- reaction Ni(tmeda)Cl2* + SiCl3* → Ni(tmeda)Cl* + SiCl4* on Ni/Si-terminated NiSi(111), tmeda: tetramethylethylenediamine: r2SCAN+rVV10//rev-vdW-DF2 (remark: this method puts whole depositions too far uphill) ΔrE for separately adsorbed species -0.32 eV
- reaction NH₂OH + Si(OH)₃(OB(OH)₂) → B(OH)₂(ONH₂) + Si(OH)₄ in aqueous solution, pure water as a continuum only, non-dissociated solutes at 1 mol/L: DLPNO-CCSD(T)/CBS//B3LYP-D4 plus ωB97M-V/SMD solvation (remark: checked against only a few measurements) ΔG of reaction (25 °C) -4.7 kJ/mol
- carbon-doped oxide (SiCOH) with two CH3 for every three Si (amorphous Si₂₇C₁₈O₄₅H₅₄ model), reaction Si-CH3 + HF → Si-F + CH4 of one molecule with one Si-CH3 bond, bare network before the molecule enters, at one typical 1.83 Å bond between the target Si center with 3 O and 1 C ligands and a leaving C connected to 3 H and 1 Si at 110, 110 and 113 degrees to that bond: r2SCAN+rVV10 (remark: the glass is a bond-switching model) net Bader charge of the silicon atom under attack 3.16 e, QTAIM charge of the leaving C atom -0.77 e
- amorphous GaZnO_x (Ga/Zn = 2/1), Zn atom (bonded to 5 O at 2.00 to 2.15 Å), pristine, quenched model 1: HSE06 on r2SCAN geometries (remark: such values missed their lab check; a learned potential made the glass) nuclear quadrupole coupling constant C_Q of ⁶⁷Zn 15.4 MHz
- substitutional nitrogen (N_O) with additional hydrogen near the a-Al₂O₃/a-InGaZn₄O₇ heterointerface, in the amorphous InGaZn₄O₇, 6.4 Å away from interface 1: r²SCAN (remark: one site in one model; includes a wider rearrangement of the stack; not checked against measurements) energy change on passivation, atoms exchanged with H₂ molecules, Fermi level at midgap of amorphous InGaZn₄O₇ (negative if exothermic) -1.79 eV
- methylated silica glass (SiCOH) with equal numbers of methyl groups and Si atoms (simulation cell Si₂₂C₂₂O₃₃H₆₆), one HF molecule, at the bottleneck in one periodic cell, closest contact 1.54 Å between H of the gas and O of the glass, opening centred 1.32 Å from the nearest atom of the undisturbed structure: r2SCAN+rVV10 (remark: the glass is a bond-switching model; a lower path may be missing) length of the diffusive jump over the energy barrier 5.0 Å, maximum host-atom displacement between the endpoints of the migration step 1.6 Å, Em of that single hop from its higher-energy site (coarser settings) 0.23 eV, energy barrier for that single jump from its lower-energy side at coarser settings 0.34 eV
- TiN(001)/m-ZrO₂(010)/TiN(001) (+5.5 O/nm²), N atom (bonded to 5 Ti at 2.01 to 2.40 Å and 1 La at 3.01 Å; bonded to the added La; in the electrode's outer plane) at La on Zr's site (2.8 Å into the monoclinic ZrO2(010) from the electrode's outer plane) in a stack: r2SCAN ΔSCF (remark: atoms' shifts narrowly missed their lab check; one small model of the interface; includes a wider rearrangement of the stack) defect-induced shift in the N 1s binding energy of the same atom 0.01 eV
- single gas-phase pair of neutral Sc and Ba atoms, lowest-lying state found, rV(r)/(Z_1Z_2) in atomic units: scalar-relativistic r2SCAN (remark: not checked against measurements) Coulomb screening function at an internuclear distance of 1.2 Å 0.00584, Coulomb screening function at an internuclear distance of 1.3 Å 0.00435, Coulomb screening function at an internuclear distance of 1.4 Å 0.00326, Coulomb screening function at an internuclear distance of 1.5 Å 0.00242, Coulomb screening function at an internuclear distance of 1.6 Å 0.00176, Coulomb screening function at an internuclear distance of 1.8 Å 0.000882
- monoclinic zirconium oxide, Co atom occupying a Zr lattice site (Co_Zr), net spin moment: 5 μB for charge 0, 4 μB for charge -1: DD-r2SCAN (remark: the host also self-traps holes; such values missed their lab check) vertical valence-band-to-defect transition energy, initial charge 0 2.71 eV
- CH₃CO* dissociation into CH₃* and CO* on Ir(111): harmonic transition-state theory on optB88-vdW//rev-vdW-DF2 (remark: the same calculation in rev-vdW-DF2 missed its lab check on barriers) base-10 logarithm of the forward reaction rate constant in s⁻¹ at 200 °C -0.7, base-10 logarithm of the forward reaction rate constant in s⁻¹ at 300 °C 1.8, base-10 logarithm of the forward reaction rate constant in s⁻¹ at 400 °C 3.5, log10 of the reverse rate constant in s⁻¹ at 300 °C, per site at unit coverages -4.5
- Ge(110):H, reaction SiH2Cl2(g) + H* → SiHCl2* + H2(g) (exchange with a surface group; the two bonds swap partners) at a surface Ge atom, 1.36 nm² supercell: RPBE//r2SCAN+rVV10 (remark: not checked against measurements) pre-reaction adsorption energy, negative when bound 0.13 eV, energy of reaction between isolated reactants and isolated products 0.16 eV, energy of reaction from isolated reactants to adsorbed products, before any product desorbs 0.18 eV, E_des (product) -0.02 eV
- amorphous InGaZnO₄ quenched at 270 K/ps, O atom (bonded to 3 In and 1 Ga; 2.86 Å from the defect) at an O vacancy (charge 0; the missing O was bonded to 1 In and 2 Zn; nearest metals Zn at 1.4 Å, In at 1.7 Å, Zn at 1.8 Å, In at 3.2 Å and Zn at 3.5 Å): HSE06 on r2SCAN geometries (remark: such values missed their lab check; a learned potential made the glass; the structure isn't a minimum in HSE06) ¹⁷O quadrupolar coupling constant C_Q -1.38 MHz
- 4H-silicon carbide, P–vacancy complex (P_Si–V_C), ground-state configuration in each charge state: HSE06 (remark: its two charges lie on unlike sites or axes; it may have changed its form; a charge isn't stable at this strain; not checked against measurements) thermodynamic transition level ε(0/-1) relative to the valence band maximum under +2% biaxial strain in the (001) plane 1.748 eV
- zinc-blende GeSi (space group F-43m), Re on Ge's site, ordered model, charge -1, no free-carrier scattering, 1e20 defects/cm³: r2SCAN + T-matrix and Boltzmann transport (remark: this method missed its lab check on dopants that give free carriers; the real, disordered material conducts heat much less well) ⟨τph-def⁻¹⟩ at 0.5 THz (IFC perturbation only) 0.0064 ns⁻¹, ⟨τph-def⁻¹⟩ at 1 THz (IFC perturbation only) 0.096 ns⁻¹, ⟨τph-def⁻¹⟩ at 1.5 THz (IFC perturbation only) 0.47 ns⁻¹, ⟨τph-def⁻¹⟩ at 2 THz (IFC perturbation only) 2.0 ns⁻¹, ⟨τph-def⁻¹⟩ at 3 THz (IFC perturbation only) 29 ns⁻¹, ⟨τph-def⁻¹⟩ at 4 THz (IFC perturbation only) 15 ns⁻¹
- CsCl-type NiAl(110) / C11b MoSi2(110) junction, lower crystal first, 8:5 ratio of surface cells, max. strain 1.7%, 24° between close-packed directions of adjacent crystals: LAK + Landauer transport (remark: the same calculation in r2SCAN missed its lab check on sharp joins of pure metals; an idealized interface; sensitive to the cell, as the crystal has few channels) areal resistance 10.3 fΩ m², average reflection probability for electrons incident from the lower NiAl 93.9 %, mean electron reflection probability for incidence from the upper MoSi₂ 39.0 %, Landauer–Büttiker conductance per unit area 0.06421 ×10¹⁵ S/m²
- interstitial oxygen in amorphous indium gallium oxide (In:Ga = 1:2), at the position where it settles into a peroxide moiety at charge 0, one O bridging Ga atoms at 1.91 and 1.94 Å, the other bridging Ga atoms at 1.99 and 2.03 Å: DD-PBE0 (remark: a learned potential made the glass; not checked against measurements, and a related check on crystals missed; a single hole may be bound too weakly; one site in one model) transition level ε(0/-) measured down from the CBM 0.96 eV, transition level ε(-/2-) measured down from the CBM 1.92 eV, transition level ε(0/-) measured from the VBM 3.04 eV, transition level ε(-/2-) measured from the VBM 2.08 eV
- step in which adsorbed CH₂C and adsorbed O react to give adsorbed CHC and adsorbed OH on Co(0001): RPBE//rev-vdW-DF2 (remark: not checked against measurements) ΔrE for separately adsorbed species 0.22 eV
- gas-phase reaction AlH(CH3)Br → AlH(CH3) + Br: rev-vdW-DF2//PBE0-D3(BJ) (remark: not checked against measurements) ΔH_298K of reaction 421.9 kJ/mol
- dissociative splitting of I2(ads) to 2 I(ads) over Si-terminated TaSi₂ (101̄2): harmonic transition-state theory on r2SCAN+rVV10//rev-vdW-DF2 (remark: the same calculation in rev-vdW-DF2 missed its lab check on barriers; the surface itself rearranges; the saddle is mainly another motion than the bond's breaking) log10 of the reverse rate constant in s⁻¹ at 300 °C, per site at unit coverages -12.1
- HfO₂(1̄11) (monoclinic, hydroxylated, 2.3 terminal OH nm⁻² + 2.3 bridging OH nm⁻²), C atom (bonded to 2 O, and to O and Hf of the surface) of intact adsorbed CO2, surface concentration Γ = 0.76 nm⁻²: r2SCAN ΔSCF on r2SCAN+rVV10 geometries (remark: not checked against measurements; at best metastable, as a reacted form is lower; less sure, as electrons probably drifted into a level that the hole pulls down) ΔBE(C 1s) vs. gas-phase CO₂ (reference C bonded to 2 O) -2.83 eV, final-state term of ΔBE(C 1s) vs. gas-phase CO₂ (reference C bonded to 2 O) -2.87 eV
- monoclinic ordered Hf₀.₅Zr₀.₅O₂ (space group Pc), C–H complex (C_O–Hᵢ), polar orthorhombic phase, Hf and Zr in alternate (001) planes, charge +1, on the O site with 2 Zr at 2.04 to 2.16 Å and 1 Hf at 2.13 Å, atom: O with 1 C at 1.55 Å, 2 Zr at 2.16 to 2.27 Å and 1 Hf at 2.34 Å, 1.5 Å from the defect: HSE06 ΔSCF on r2SCAN geometries (remark: such values missed their lab check) O 1s core-level shift relative to the same site in the perfect crystal 1.73 eV, O 1s BE shift referenced to the mean over O sites in the pristine host 1.49 eV
- adsorbed Ir(C₂H₄)F₅ on Al/Ir-terminated IrAl(110): rev-vdW-DF2 (remark: some starts fell apart, so it may be short-lived) q_ads (Bader) -1.77 e, work-function difference between the surface with and without the adsorbate, one adsorbate per 1.02 nm² 0.37 eV, highest harmonic vibrational frequency of the adsorbate 3141 1/cm
- Ru(0001), with a quarter layer of O in hcp hollows (2×2), Al atom (bonded to 3 Cl, and to O of the surface) of intact adsorbed AlCl3, coverage 0.99 per nm²: PBEsol ΔSCF on r2SCAN+rVV10 geometries (remark: its lab check passed, but had no case like this; its calibration, in a metal, may not carry over) EB(Al 2p3/2) (EF = 0, calibrated to one experimental line) 74.17 eV
- wurtzite cadmium(II) sulfide, Ni atom occupying a Cd lattice site (Ni_Cd): r2SCAN+rVV10 with HSE06 band edges (remark: less sure for a partly filled d or f shell; this method missed its lab check) transition level ε(+/0) measured from the VBM 0.46 eV, transition level ε(+/0) measured down from the CBM 1.77 eV
- amorphous In-Ga-Zn oxide (In:Ga:Zn = 2:2:1), Zn atom (bonded to 4 O at 1.98 to 2.09 Å), defect-free, quenched sample 8: HSE06 on r2SCAN geometries (remark: such values missed their lab check; a learned potential made the glass) nuclear quadrupole coupling constant C_Q of ⁶⁷Zn 17.1 MHz
- single Cu adatom on Cu(100) with 25% of the surface-layer atoms replaced by Cr: r2SCAN+rVV10 (remark: not checked against measurements; the added element's arrangement is assumed) hopping diffusion barrier E_hop along the lowest-barrier direction 0.620 eV, exchange-mechanism migration barrier of the adatom at the surface 0.872 eV
- CH₂OH* → HCHO* + H* on the Si-terminated CoSi₂(111) surface: harmonic transition-state theory on r2SCAN+rVV10//rev-vdW-DF2 (remark: the same calculation in rev-vdW-DF2 missed its lab check on barriers) base-10 logarithm of the forward reaction rate constant in s⁻¹ at 200 °C 6.3, base-10 logarithm of the forward reaction rate constant in s⁻¹ at 300 °C 7.3, base-10 logarithm of the forward reaction rate constant in s⁻¹ at 400 °C 8.0, log10 of the reverse rate constant in s⁻¹ at 300 °C, per site at unit coverages 2.8
- zinc-blende indium(III) phosphide (space group F4̄3m), N–O complex (N_P–O_P), charge 0, Cs symmetry, local vibrational mode: the 3rd highest of 6, mainly a stretch of In-N: r²SCAN Δω_harm (¹⁶O → ¹⁸O at the defect O) -0.2 1/cm, harmonic ¹⁴N → ¹⁵N isotope shift for the defect N atom -12.5 1/cm
- polar orthorhombic (Pca21) Hf0.5Zr0.5O2 with Ge on 9.38% of the cation sites, stress-free, one quasi-random Zr15Hf14Ge3O64 cell: HSE06 (remark: the polar phase is strongly distorted) direction-averaged clamped-strain static permittivity 27.9, clamped static relative permittivity along a (long axis) 19.3, static relative permittivity εr along the b axis at constant strain 31.2, static dielectric constant parallel to the polarization axis c at constant strain 33.3
- (111) surface of silicon with every outermost atom terminated by a single hydrogen atom, etch step (*Si)Si(OH)3 + H2O(g) + NH3(g) → *SiH + NH3(g) + Si(OH)4(g) (H2O breaking the last Si-Si back bond, with NH3 as the proton's relay; once the site has reacted with 2 H2O), cell area 1.15 nm²: transition-state theory on rev-vdW-DF2//r2SCAN+rVV10 (remark: r2SCAN+rVV10 missed its lab check on barriers; a higher saddle may lie on the way) base-10 logarithm of the first-order rate constant in s⁻¹ for reaction of the adsorbed reactant at 25 °C -4.7, base-10 logarithm of the first-order rate constant in s⁻¹ for reaction of the adsorbed reactant at 250 °C 1.9, base-10 logarithm of the first-order rate constant in s⁻¹ for reaction of the adsorbed reactant at 600 °C 5.3
- non-crystalline AlOF, reaction Al(py)2* + 3 F* → Al vacancy + AlF3(py)2(g) (py = pyridine) at a top Al atom (originally bonded to 4 F and 2 O), rebuilt surface structure, A_cell = 1.39 nm²: rev-vdW-DF2//r2SCAN+rVV10 (remark: not checked against measurements; a state may be metastable; crowded by its periodic images; one site of one small amorphous model) energy change on desorption of the etch product 2.86 eV
- amorphous Ga₂O₃ (a-Ga₂O₃), Ga atom (bonded to 4 O; 2.76 Å from the defect) at interstitial H (charge -1; as a hydroxyl; nearest metals Ga at 2.4 Å, Ga at 2.4 Å, Ga at 2.8 Å, Ga at 3.2 Å and Ga at 3.4 Å): r²SCAN (remark: such values missed their lab check; a learned potential made the glass; metals trap two of the electrons, and in HSE06 such forms are almost never as stable as charge +1; includes a lasting rearrangement of the glass) ⁷¹Ga C_Q -7.1 MHz, EFG asymmetry parameter η 0.89